DFT results

CuGaCrO4 (P4122) | r²SCAN+U | hole mass (in the ab plane) 5.6 m_e | hole mass (along c) 4.6 m_e
orthorhombic K2MnTiS4 (Fddd, orthorhombic) | r²SCAN+rVV10 | hole mass (along a) 1.2 m_e | hole mass (along c) 20 m_e | hole mass (along b) 20 m_e
trigonal BaMnTeO6 (P312, trigonal) | r²SCAN+U | hole mass (in the ab plane) 14 m_e | hole mass (along c) 31 m_e
monoclinic K3CrBr6 (P21/c, monoclinic) | r²SCAN+U+rVV10 | hole mass (normal to the ab plane) 6.4 m_e | hole mass (along a) 18 m_e | hole mass (along b) 18 m_e
tetragonal indium orthophosphate (I41/amd, tetragonal) | r²SCAN | hole mass (in the ab plane) 2.7 m_e | hole mass (along c) 7.8 m_e
orthorhombic SrGdAgSe2S (Cmcm, orthorhombic) | r²SCAN+rVV10 | hole mass (along a) 0.64 m_e | hole mass (along b) 0.95 m_e | hole mass (along c) 1.3 m_e
triclinic La2MgCrO6 (P-1, triclinic) | r²SCAN+U | hole mass (at 7° from [011]) 5.1 m_e | hole mass (at 19° from [1−10]) 5.5 m_e | hole mass (at 22° from [11−1]) 9.9 m_e
triclinic C6H6I2N2O (P-1, triclinic) | r²SCAN+rVV10 | hole mass (along c) 1.7 m_e | hole mass (at 15° from the normal to the bc plane) 49 m_e
trigonal HgU2I6 (P-31m, trigonal) | r²SCAN+rVV10 | hole mass (in the ab plane) 38 m_e | hole mass (along c) 8.7 m_e
tetragonal CsAuC2 (P4/mmm, tetragonal) | r²SCAN | hole mass (in the ab plane) 3.0 m_e | hole mass (along c) 0.27 m_e
KTlPtF6 (P-31c) | r²SCAN | hole mass (in the ab plane) 1.8 m_e | hole mass (along c) 2.0 m_e
triclinic Eu2Mo4O15 (P-1, triclinic) | r²SCAN | hole mass (at 19° from [110]) 26 m_e
steedeite (NaMn2H2Si3BO11) | r²SCAN+U | hole mass (along a) 1.4 m_e | hole mass (at 14° from the normal to the ac plane) 18 m_e
rhombohedral Li4CaAs2 (R-3m, rhombohedral) | r²SCAN | hole mass (in the ab plane) 0.37 m_e | hole mass (along c) 1.7 m_e
orthorhombic BaB2Se6 (Cmce, orthorhombic) | r²SCAN | hole mass (along c) 0.51 m_e | hole mass (along a) 0.86 m_e | hole mass (along b) 1.4 m_e
monoclinic PbBi2F8 (C2/m, monoclinic) | r²SCAN | hole mass (at 15° from [10−1]) 1.7 m_e | hole mass (along b) 2.4 m_e | hole mass (at 13° from [101]) 2.6 m_e
tetragonal BaAgSeF (P4/nmm, tetragonal) | r²SCAN | hole mass (in the ab plane) 0.64 m_e
triclinic C13H28N2O13 (P1, triclinic) | r²SCAN+rVV10 | hole mass (at 2° from a) 4.5 m_e | hole mass (at 3° from the normal to the ac plane) 20 m_e
monoclinic tetrafluorobenzene (P21/c, monoclinic) | r²SCAN+rVV10 | hole mass (along a) 1.5 m_e | hole mass (normal to the ab plane) 24 m_e | hole mass (along b) 31 m_e
tetragonal CuIn5Te8 (P-42m, tetragonal) | r²SCAN+rVV10 | hole mass (in the ab plane) 0.50 m_e | hole mass (along c) 1.1 m_e
rhombohedral K7CaLu2B15O30 (R32, rhombohedral) | r²SCAN | hole mass (in the ab plane) 4.3 m_e | hole mass (along c) 4.6 m_e
monoclinic C4H7N3O2 (P21/c, monoclinic) | r²SCAN+rVV10 | hole mass (along b) 3.9 m_e | hole mass (at 16° from [101]) 5.2 m_e | hole mass (at 14° from [10−1]) 6.2 m_e
monoclinic Cd5GeBr12 (C2/m, monoclinic) | r²SCAN+rVV10 | hole mass (at 24° from [10−1]) 2.6 m_e | hole mass (along b) 3.4 m_e | hole mass (at 9° from [101]) 5.8 m_e
monoclinic BaYFe4O7 (C2, monoclinic) | r²SCAN+U | hole mass (along b) 5.3 m_e | hole mass (at 2° from the normal to the ab plane) 6.6 m_e